{"compound": "reaction Ru(PhEt)(chd)* + O* → Ru(cyclo[C(CHCH3)CHCHCHCHCH])(chd)* + OH* on Ru(0001) precovered with 7.5 O per nm²", "system": "1.59 nm² cell, PhEt: ethylbenzene, chd: 1,3-cyclohexadiene", "method": "harmonic transition-state theory on rev-vdW-DF2", "remark": "this method missed its lab check on clean surfaces' barriers; may be too fast, as any rise to the separated fragments isn't counted", "log10 of the forward rate constant in s⁻¹ at 200 °C, per site at unit coverages": -1.9, "log10 of the forward rate constant in s⁻¹ at 300 °C, per site at unit coverages": 0.9, "log10 of the forward rate constant in s⁻¹ at 400 °C, per site at unit coverages": 2.8}
{"compound": "reaction MoCp(CO)2(NO)* → Mo(cyclo[CCHCHCHCH])(CO)2(NO)* + H* on Mo(110) precovered with 1.7 (Cp) per nm²", "system": "1.75 nm² cell", "method": "harmonic transition-state theory on r2SCAN+rVV10//rev-vdW-DF2", "remark": "the same calculation in rev-vdW-DF2 missed its lab check on clean surfaces' barriers; an adsorbed state may be short-lived; it may split as it lands; the barrier may be too high, as the path starts above the reactants' lowest state; may be too fast, as any rise to the separated fragments isn't counted", "log₁₀ of the forward rate constant kf (s⁻¹) at 200 °C": -10.6, "log₁₀ of the forward rate constant kf (s⁻¹) at 300 °C": -6.5, "log₁₀ of the forward rate constant kf (s⁻¹) at 400 °C": -3.7}